Within hybrid DFT (HSE06), the oxygen self-interstitial in La2O2(SO4) (lanthanum oxysulfate) [C2/c, No. 15] (remark: further charges may be stable) is found to have a trap level Et − Ev (0/2+) of 1.03 eV, a trap depth Ec − Et (0/2+) of 5.76 eV, a trap level Et − Ev (2-/0) of 3.39 eV and a trap depth Ec − Et (2-/0) of 3.40 eV. Lithium diffusing interstitially in ordered crystalline IGZO (singly positive) was studied in RPA+ on HSE06's orbitals (remark: this method missed its lab check), where its barrier height for migration in the [0 1 0] direction equals 0.33 eV. The hydrogen interstitial in B6Ba7O18Zr [R-3, No. 148] (at the defect's most favorable μ limit) was studied in r²SCAN with HSE06 band edges, where its formation energy E_f of the defect with charge +1 for a Fermi level at the top of the valence band equals -1.52 eV and its formation energy E_f of the defect with charge -1 for a Fermi level at the top of the valence band equals 5.18 eV. Within r²SCAN with HSE06 band edges, a lithium-on-magnesium substitution in α-magnesium pyrovanadate (4e site at (0.31, 0.11, 0.18), most favorable growth conditions for the defect) is found to have a defect formation enthalpy with the Fermi energy at midgap of 0.77 eV. Within r²SCAN+rVV10, ClI2Rh [C2/m, No. 12] is found to have a monolayer ionization energy of 6.02 eV, a monolayer electron affinity of 4.53 eV, a vertical distance between the top and bottom atoms of a layer of 3.01 Å, a layer-to-layer distance in the crystal of 6.39 Å and a minimum interlayer atom–atom distance of 3.93 Å. Within hybrid DFT (HSE06), a (110)-oriented surface of zinc-blende ZnTe (outermost layer ZnTe, subsurface ZnTe, from the bulk band edges) is found to have an electron affinity of 3.31 eV. Experimentally, ZnTe (F-43m) has an electron affinity of 3.5 eV (300 K). Within r²SCAN+rVV10, a (0001)-oriented surface of anti-La2O3-type Mg3Sb2 (outermost layer Mg, subsurface Sb, from the bulk band edges) is found to have an electron affinity of 2.96 eV. In experiments on Mg3Sb2 (P-3m1), the electron affinity is 3 eV. Within DFT (r2SCAN), a (100)-oriented surface of C3Cr2Nb2 [C2/m, No. 12] (outermost layer a half-occupied layer of C, subsurface Nb) is found to have a work function of 4.85 eV. IrTe4V [Cm, No. 8] was studied in r²SCAN+rVV10, where its NN V–Te separation equals 2.56 Å and its NN Ir–Te separation equals 2.65 Å. Na on Sn's site in NaSn2(PO4)3 [R-3c] was studied in r²SCAN with HSE06 band edges (remark: further charges may be stable), where its trap level Et − Ev (3-/2-) equals 3.33 eV and its trap depth Ec − Et (3-/2-) equals 2.03 eV. Within DFT (r2SCAN), a configurationally random alloy of Ag1.5Cu1.5PS4 [Pmn21, No. 31] is found to have a formation enthalpy of -0.30 eV/atom. Within r²SCAN+rVV10, a (0001)-oriented surface of Ba2Bi2OZn2 [P63/mmc, No. 194] (outermost layer Zn, subsurface Bi) is found to have a work function of 4.84 eV. Within r²SCAN+rVV10 with HSE06 band edges, a cobalt-on-scandium substitution in CuS5Sb2Sc [Cmc21, No. 36] is found to have a trap level Et − Ev (0/1+) of 0.28 eV, a trap depth Ec − Et (0/1+) of 1.30 eV, a trap level Et − Ev (1-/0) of 0.66 eV, a trap depth Ec − Et (1-/0) of 0.91 eV, a trap level Et − Ev (2-/1-) of 1.53 eV and a trap depth Ec − Et (2-/1-) of 0.05 eV. Within r²SCAN with HSE06 band edges, a nitrogen-on-sulfur substitution in CoS3Sb [Pnma, No. 62] (Wyckoff position 4c at (0.28, 0.25, 0.21), growth conditions giving the defect its lowest formation energy) is found to have a defect formation enthalpy with the Fermi energy at midgap of 2.47 eV. Within DFT (r2SCAN), a (100)-oriented surface of AlHoPt [Pnma, No. 62] (outermost layer Ho, subsurface Al) is found to have a work function of 2.84 eV. The hydrogen interstitial in CFN2Y [P21/m, No. 11] was studied in DD-RSH-CAM, where its trap level Et − Ev (1-/1+) equals 3.55 eV and its trap depth Ec − Et (1-/1+) equals 2.19 eV. Within DFT (r2SCAN), a (10-12)-oriented surface of LaNiSb [P63/mmc, No. 194] (outermost layer NiSb, subsurface 2 La) is found to have an isotropic part of the surface stress tensor (positive for tension) of 1.4 N/m. A vacancy on the erbium sublattice in Er3NdS6 [P21/m, No. 11] (2e site at (0.44, 0.25, 0.33), most favorable growth conditions for the defect) was studied in r²SCAN with HSE06 band edges (remark: further charges may be stable), where its formation energy E_f of the defect with charge +3 for a Fermi level at the top of the valence band equals 1.86 eV, its formation energy E_f of the defect with charge +2 for a Fermi level at the top of the valence band equals 1.72 eV, its formation energy E_f of the defect with charge +1 for a Fermi level at the top of the valence band equals 1.70 eV, its formation energy E_f of the defect with charge -1 for a Fermi level at the top of the valence band equals 3.15 eV and its formation energy E_f of the defect with charge -3 for a Fermi level at the top of the valence band equals 5.20 eV. Si on Se's site in Ca2SiSe4 [Pnma] (site 8d at 0.17 0.54 0.26) was studied in hybrid DFT (HSE06) (remark: further charges may be stable), where its trap level Et − Ev (1-/0) equals 2.42 eV, its trap depth Ec − Et (1-/0) equals 1.04 eV, its trap level Et − Ev (2-/1-) equals 3.16 eV and its trap depth Ec − Et (2-/1-) equals 0.29 eV. Ni2S3V [P21/m, No. 11] was studied in r²SCAN+rVV10, where its calculated monolayer bandgap Eg equals 0.00 eV. Within DFT (r2SCAN), a (100)-oriented surface of In3La12Mg [P4/mmm, No. 123] (outermost layer La4MgIn3, subsurface 8 La) is found to have a work function of 2.71 eV. Within DFT (r2SCAN), the (101) surface of Ag2CdGeS4 [I-42m] (ending in half a plane of Cd over S) is found to have a calculated band gap at the surface of 0.96 eV. A (111)-oriented surface of FeGa3 (iron trigallide) [P42/mnm, No. 136] (outermost layer 2 Ga, subsurface Fe, from the bulk band edges) was studied in hybrid DFT (HSE06), where its ionization potential equals 4.74 eV. Within r²SCAN+rVV10, Dy2K3Te6Y [C2/m, No. 12] (remark: 4f levels left out) is found to have an energy above the ground-state hull of 0.0 meV atom⁻¹, a volumetric mass density of 5.16 g/cc and a ΔHf (incl. SOC) of -1.646 eV/atom.